Task: estimate the DFT (r2SCAN) result for TaIrSi (F4̄3m).
Answer: electron DOS effective mass 0.60 m_0, effective density of states for electrons at T = 300 K 1.2e+19 per cm³, gap to the next-higher conduction band 1.30 eV, effective mass (holes) 0.76 m_0, m_dh* 3.2 m_0 and 300 K effective density of valence-band states N_V 1.4e+20 per cm³

Task: estimate the r2SCAN+rVV10 result for C₅H₅N₅O (P2₁/c).
Answer: electron DOS effective mass 4.7 m_0, effective density of states for electrons at T = 300 K 2.6e+20 per cm³, gap to the next-higher conduction band 0.00 eV, effective mass (holes) 4.1 m_0, m_dh* 5.1 m_0 and 300 K effective density of valence-band states N_V 2.9e+20 per cm³

Q: What does DFT (r2SCAN) give for La₂LuSbO₇ (Imma)?
A: The electron DOS effective mass is 0.51 m_0, the effective density of states for electrons at T = 300 K is 9.2e+18 per cm³, the gap to the next-higher conduction band is 1.37 eV, the effective mass (holes) is 1.5 m_0, the m_dh* is 2.0 m_0 and the 300 K effective density of valence-band states N_V is 7.3e+19 per cm³.

Q: What does DFT (r2SCAN) give for NaCaNbO4 (Cmcm)?
A: The electron DOS effective mass is 0.64 m_0, the effective density of states for electrons at T = 300 K is 1.3e+19 per cm³, the gap to the next-higher conduction band is 0.52 eV, the effective mass (holes) is 2.1 m_0, the m_dh* is 2.8 m_0 and the 300 K effective density of valence-band states N_V is 1.2e+20 per cm³.

Q: What does r2SCAN+rVV10 give for Na₅Br₄Cl (Immm)?
A: The electron DOS effective mass is 0.34 m_0, the effective density of states for electrons at T = 300 K is 5e+18 per cm³, the gap to the next-higher conduction band is 1.91 eV, the effective mass (holes) is 2.0 m_0, the m_dh* is 3.3 m_0 and the 300 K effective density of valence-band states N_V is 1.5e+20 per cm³.

Q: What does r2SCAN+rVV10 give for AtCl3 (Cmc21)?
A: The electron DOS effective mass is 3.2 m_0, the effective density of states for electrons at T = 300 K is 1.4e+20 per cm³, the gap to the next-higher conduction band is 0.00 eV, the effective mass (holes) is 1.2 m_0, the m_dh* is 1.2 m_0 and the 300 K effective density of valence-band states N_V is 3.3e+19 per cm³.

Q: What does DFT (r2SCAN) give for AgZnScCl₆ (P3̄1c)?
A: The electron DOS effective mass is 8.4 m_0, the effective density of states for electrons at T = 300 K is 6.1e+20 per cm³, the gap to the next-higher conduction band is 0.00 eV, the effective mass (holes) is 2.1 m_0, the m_dh* is 7.8 m_0 and the 300 K effective density of valence-band states N_V is 5.5e+20 per cm³.

Task: estimate the r2SCAN+U result for K₆FeF₁₂ (R3̄).
Answer: electron DOS effective mass 5.2 m_0, effective density of states for electrons at T = 300 K 3e+20 per cm³, energy separation to the next conduction band of the same spin 0.03 eV, m_dh* 19 m_0, 300 K effective density of valence-band states N_V 2e+21 per cm³ and energy offset ΔE to the next same-spin valence band 0.00 eV

Q: What does r2SCAN+rVV10 give for Cs₂PoO₃ (P3̄)?
A: The electron DOS effective mass is 1.8 m_0, the effective density of states for electrons at T = 300 K is 6.1e+19 per cm³, the gap to the next-higher conduction band is 0.57 eV, the effective mass (holes) is 3.5 m_0, the m_dh* is 3.6 m_0 and the 300 K effective density of valence-band states N_V is 1.7e+20 per cm³.

Task: estimate the r2SCAN+rVV10 result for Tl4SiSe4 (C2/c).
Answer: electron DOS effective mass 1.1 m_0, effective density of states for electrons at T = 300 K 3e+19 per cm³, gap to the next-higher conduction band 0.09 eV, effective mass (holes) 1.2 m_0, m_dh* 1.0 m_0 and 300 K effective density of valence-band states N_V 2.5e+19 per cm³

Task: estimate the DFT (r2SCAN) result for Ta₂Pd₃S₈ (Pbam).
Answer: electron DOS effective mass 1.7 m_0, effective density of states for electrons at T = 300 K 5.7e+19 per cm³, gap to the next-higher conduction band 0.00 eV, effective mass (holes) 1.3 m_0, m_dh* 2.3 m_0 and 300 K effective density of valence-band states N_V 8.7e+19 per cm³

Q: What does r2SCAN+U give for BaMoOF₄ (Pbcm)?
A: The electron DOS effective mass is 4.8 m_0, the effective density of states for electrons at T = 300 K is 2.6e+20 per cm³, the energy separation to the next conduction band of the same spin is 0.00 eV, the energy separation to the opposite-spin conduction band minimum is 1.28 eV, the effective mass (holes) is 11 m_0 and the m_dh* is 6.8 m_0.

Q: What does DFT (r2SCAN) give for PbZr₃O₇ (P2₁/m)?
A: The electron DOS effective mass is 1.2 m_0, the effective density of states for electrons at T = 300 K is 3.4e+19 per cm³, the gap to the next-higher conduction band is 0.37 eV, the effective mass (holes) is 2.3 m_0, the m_dh* is 5.2 m_0 and the 300 K effective density of valence-band states N_V is 3e+20 per cm³.

Task: estimate the r2SCAN+rVV10 result for Rb₂CaCd₂S₄ (C2/m).
Answer: electron DOS effective mass 0.30 m_0, effective density of states for electrons at T = 300 K 4.2e+18 per cm³, gap to the next-higher conduction band 1.18 eV, effective mass (holes) 1.1 m_0, m_dh* 2.3 m_0 and 300 K effective density of valence-band states N_V 8.9e+19 per cm³

Task: estimate the r2SCAN+U result for CaNiP₂O₇ (P2₁/c).
Answer: electron DOS effective mass 18 m_0, effective density of states for electrons at T = 300 K 1.9e+21 per cm³, energy separation to the next conduction band of the same spin 0.00 eV, effective mass (holes) 5.4 m_0, m_dh* 5.4 m_0 and 300 K effective density of valence-band states N_V 3.1e+20 per cm³

Task: estimate the DFT (r2SCAN) result for RbBe2B2O4(BO3) (Pmn21).
Answer: electron DOS effective mass 0.65 m_0, effective density of states for electrons at T = 300 K 1.3e+19 per cm³, gap to the next-higher conduction band 0.08 eV, effective mass (holes) 18 m_0, m_dh* 19 m_0 and 300 K effective density of valence-band states N_V 2.1e+21 per cm³